Simulation summary

r2SCAN gives As2KLiSi (space group I-4m2) a density of 3.37 g/cm³ and a cohesive energy of 3.09 eV/atom.

HSE06 predicts that CdRbSb (space group P63/mmc) has a calculated band gap of 0.67 eV.

phonons alone in r2SCAN, at 300 K gives OsScTcW (space group P4/nmm) a mean free path of electrons at 300 K of 37.3 nm.

PBEsol, with HSE06's band energies gives WB2Se3S (space group P3m1) a hole mobility in the basal plane of 310 cm²/(V s) and an acoustic phonons' share of the holes' resistance, to the nearest 5% of 50 %.